| crystal | space group | case | method | remark | result |
|---|---|---|---|---|---|
| cation-ordered rock-salt NbLi3O4 | - | O-site N, 8c position, (x, y, z) = (0.11, 0.11, 0.11) | r2SCAN with HSE06 band edges | further charges may be stable | 300 K emission peak width (FWHM) for capture of a CBM electron by the 0 charge state 0.70 eV |
| Ti2BaAs2O | P4/mmm | (001) facet, terminated by half a layer of Ba, with As beneath | r2SCAN | - | E_vac − E_F 1.26 eV |
| Ti2In2O7 | C2/m | O self-interstitial, at the defect's most favorable μ limit | r2SCAN with HSE06 band edges | further charges may be stable | energy of defect formation with the Fermi level at the gap centre 2.21 eV |
| monoclinic ZrO2 | P21/c | complex formed by a F interstitial defect and Zr-site Ge | PBE0 | Ge_Zr–F_i can rearrange into a lower defect; F_i can rearrange into a lower defect | association energy (positive if bound) for Ge_Zr× + F_i′ -> (Ge_Zr-F_i)′ 0.26 eV; association energy (positive if bound) for Ge_Zr′′ + F_i′ -> (Ge_Zr-F_i)′′′ -0.02 eV |